formula & space group & system & method & remark & result \\
\hline
diamond (C) & - & As hopping between interstitial positions, path: the lowest for long-range travel, charge -1 & r²SCAN & a change of spin could lower the barrier; a rival form or path lies close; this method missed its lab check & migration volume ΔV$_{m}$ = ∂E$_{m}$/∂P 2.0 Å³; biaxial strain sensitivity of the activation energy for migration, (001) plane, tension positive, signed minimum over orientations -297 meV/%; maximum ∂E$_{m}$/∂ε$_{biax}$ over orientations, (001) plane, tensile strain positive 29 meV/%; minimum strain derivative of the migration barrier over orientations, uniaxial stress along [110] (tensile strain positive) -483 meV/%; max. dE_m/dε over orientations (uniaxial stress ∥ [110], tensile ε > 0) 226 meV/% \\
theta-Al2O3 & C2/m & La migration by the interstitial mechanism, path: the lowest for long-range travel along one line, charge +3 & r²SCAN & a rival form or path lies close; not checked against measurements & migration volume ΔV$_{m}$ = ∂E$_{m}$/∂P 7.1 Å³; strain derivative of the migration barrier for biaxial strain in the (001) plane (tensile positive) -115 meV/%; slope of the hopping barrier versus tensile strain for uniaxial loading along [100] -184 meV/% \\
HfSiO4 & I41/amd & C migration by the vacancy mechanism, path: the lowest for long-range travel along one line, on O's site, paired with a vacancy of O, charge -2 & DD-r2SCAN & a rival form or path lies close; not checked against measurements & migration volume ΔV$_{m}$ = ∂E$_{m}$/∂P 7.5 Å³; strain derivative of the migration barrier for biaxial strain in the (001) plane (tensile positive) -66 meV/%; minimum strain derivative of the migration barrier over orientations, uniaxial stress along [100] (tensile strain positive) -51 meV/%; max. dE_m/dε over orientations (uniaxial stress ∥ [100], tensile ε > 0) -12 meV/% \\